First-principles data

Formula; System; Theory; Remark; Result
perovskite BaTiO3 with 1 Zn for Ba in 8 formula units; stress-free, space group P4mm, pseudocubic axes a ≤ b ≤ c; r²SCAN+rVV10; not checked against measurements; "unit cell parameter a 3.943 Å; b lattice parameter 3.943 Å; cell parameter along the c axis 4.137 Å; volume per formula unit 64.33 Å^3; average M–X–M angle between connected octahedra 170.9 °"
GaN in the NaCl (B1) structure containing 25% chromium on the metal sites; fully relaxed, single Ga36Cr12N48 SQS; r2SCAN meta-GGA; "not checked against measurements; an electronic state is unsure"; a lattice parameter 4.211 Å
TiO2 in the rutile structure with Dy on 1 of the Ti sites and H on 1 of the interstitial sites in 16 formula units; energetically most favorable arrangement found, stress-free (P1), referred to the ideal rutile cell with a ≤ b; DFT (PBEsol); "not checked against measurements; the rutile cell can't hold a distortion that may lower it"; "unit cell parameter a 4.590 Å; b lattice parameter 4.668 Å; cell parameter along the c axis 2.983 Å; volume per formula unit 31.96 Å^3; maximum lattice angle deviation from 90° 1.0 °"
cubic rocksalt (B1) AlN with calcium and tin substituting 12.5% and 12.5% of the cations, respectively; fully relaxed, single Al36Ca6Sn6N48 SQS; DFT-LDA; not checked against measurements; a lattice parameter 4.205 Å
Hf-doped layered hexagonal AlN with charge-compensating cation vacancies (Hf on 6.25%, vacancies on 2.08% of cation sites), layers held flat; wz (0001) in-plane lattice, ε_∥ = -3%, 1 SQS, Al44Hf3N48; r2SCAN meta-GGA; not checked against measurements; "a lattice parameter 3.048 Å; unit-cell edge c 4.736 Å"
cubic rocksalt (B1) GaN with beryllium and hafnium substituting 4.17% and 4.17% of the cations, respectively; fully relaxed, single Ga44Be2Hf2N48 SQS; r²SCAN+rVV10; not checked against measurements; a lattice parameter 4.228 Å
planar-constrained layered-hexagonal Al0.75Sc0.25N:As (As on 4.17% of anion sites); fully relaxed, single Al36Sc12N46As2 SQS; DFT (PBEsol); not checked against measurements; "a lattice parameter 3.430 Å; unit-cell edge c 4.341 Å"
Ba4Ti3O10 (Ruddlesden-Popper); biaxially strained (001) film (0%), Fmm2 phase, ideal Ruddlesden-Popper axes with a ≤ b; DFT-LDA; not checked against measurements; "unit cell parameter a 3.950 Å; b lattice parameter 3.950 Å; cell parameter along the c axis 28.807 Å; volume per formula unit 224.77 Å^3; average M–X–M angle between connected octahedra 176.4 °"